With r2SCAN, we obtain for Si-site Al (site 8 of 8) in monoclinic ordered Hf0.125Ti0.875Si (Pm) (12.5% Al) an electronic density of states near the Fermi level (within about 0.4 eV) of 0.400 states/eV per atom.
With LDA (VWN), we obtain for Pt substituting for Ag in Ag (C2/m) (12.5% Pt) an electronic density of states near the Fermi level (within about 0.4 eV) of 0.266 states/eV per atom.
With r2SCAN, we obtain for W-site Ta in tetragonal W2B (ditungsten boride) (I4/mcm) (1 in 16) an electronic density of states near the Fermi level (within about 0.4 eV) of 0.485 states/eV per atom.
With r2SCAN, we obtain for La2Ni3PdZn3Ge3 (P3m1) an electronic density of states near the Fermi level (within about 0.4 eV) of 0.489 states/eV per atom.
With WC, we obtain for umangite (Cu3Se2) an electronic density of states near the Fermi level (within about 0.4 eV) of 0.565 states/eV per atom.
Calculations on Li3TlSe3 (Pm-3m) with WC (remark: doubtful) yield an electronic density of states near the Fermi level (within about 0.4 eV) of 0.246 states/eV per atom.
With LAK, we obtain for LaSbRu2O6 (R3) (remark: doubtful: the average over energy may be far from the value at the Fermi level itself, and can even change the other way) an electronic density of states near the Fermi level (within about 0.4 eV) of 0.615 states/eV per atom.
Calculations on Co-site Fe in rhombohedral Al2CoRu (R-3m) (1 in 8) with r2SCAN yield an electronic density of states near the Fermi level (within about 0.4 eV) of 0.405 states/eV per atom, a near-EF spin polarization of -17.96 %, a total spin moment per cell of 3.168 Bohr magnetons and a maximum local spin moment of 2.646 Bohr magnetons.
With PBE, we obtain for tetragonal H5Ti4 (P-42m) an electronic density of states near the Fermi level (within about 0.4 eV) of 0.552 states/eV per atom.
With PBEsol, we obtain for As-site C (next to 3 In and 3 Sc) in trigonal AlAs3InSc (P3m1) (16.7% C) an electronic density of states near the Fermi level (within about 0.4 eV) of 0.358 states/eV per atom.
Calculations on S-site P in tetragonal SSiTh (I4/mmm) (1 in 10) with PBEsol yield an electronic density of states near the Fermi level (within about 0.4 eV) of 0.236 states/eV per atom.
With r2SCAN, we obtain for orthorhombic ordered W0.75Mo0.25Ge0.25Si1.75 (Amm2) an electronic density of states near the Fermi level (within about 0.4 eV) of 0.107 states/eV per atom.